Simulation summary

AlB2-type TiB2 (space group P6/mmm), H_i / r²SCAN / H binding energy (one added atom) -1.56 eV / effective volume of one added hydrogen atom 1.9 Å3 / difference in total cell magnetic moment (with minus without one interstitial H atom) 0.00 μ_B
orthorhombic PtMgSr (space group Pnma), H_i / r²SCAN / H binding energy (one added atom) 0.10 eV / effective volume of one added hydrogen atom 5.1 Å3 / difference in total cell magnetic moment (with minus without one interstitial H atom) 0.00 μ_B
tetragonal Al4Pa (space group I4/mmm), H_i / r²SCAN / H binding energy (one added atom) 0.02 eV / effective volume of one added hydrogen atom 2.7 Å3 / difference in total cell magnetic moment (with minus without one interstitial H atom) 0.00 μ_B
Ni6InSb (space group I4/mmm), interstitial H / r²SCAN / H binding energy (one added atom) 0.54 eV / effective volume of one added hydrogen atom 1.0 Å3 / difference in total cell magnetic moment (with minus without one interstitial H atom) -1.15 μ_B
tetragonal Rh2UB2C (space group I4/mmm), H_i / r²SCAN / H binding energy (one added atom) -0.70 eV / effective volume of one added hydrogen atom 2.7 Å3 / difference in total cell magnetic moment (with minus without one interstitial H atom) 0.12 μ_B
Tb2Rh3Sn5 (space group Ibam), interstitial H / GGA-PBEsol (remark: 4f moments left out) / H binding energy (one added atom) 0.16 eV / effective volume of one added hydrogen atom 3.3 Å3 / difference in total cell magnetic moment (with minus without one interstitial H atom) 0.00 μ_B
KHg2-type Al2Sr, H_i / r²SCAN / H binding energy (one added atom) 0.23 eV / effective volume of one added hydrogen atom 4.9 Å3 / difference in total cell magnetic moment (with minus without one interstitial H atom) 0.00 μ_B
orthorhombic Ga5Zr3 (space group Cmcm), H_i / r²SCAN / H binding energy (one added atom) -0.24 eV / effective volume of one added hydrogen atom 2.2 Å3 / difference in total cell magnetic moment (with minus without one interstitial H atom) 0.00 μ_B
orthorhombic ScNdTe3 (space group Cmcm), H_i / LDA (remark: 4f moments left out) / H binding energy (one added atom) -0.70 eV / effective volume of one added hydrogen atom 2.6 Å3 / difference in total cell magnetic moment (with minus without one interstitial H atom) 0.00 μ_B
TcAl6 (space group Cmcm), interstitial H / r²SCAN / H binding energy (one added atom) -0.35 eV / effective volume of one added hydrogen atom 2.5 Å3 / difference in total cell magnetic moment (with minus without one interstitial H atom) 0.00 μ_B
WOs3B4 (space group Fmm2), interstitial H / r²SCAN / H binding energy (one added atom) -1.11 eV / effective volume of one added hydrogen atom 2.7 Å3 / difference in total cell magnetic moment (with minus without one interstitial H atom) 0.00 μ_B
GdCo3 (space group C2/m), interstitial H / r²SCAN / H binding energy (one added atom) 0.16 eV / effective volume of one added hydrogen atom 2.0 Å3 / difference in total cell magnetic moment (with minus without one interstitial H atom) 0.55 μ_B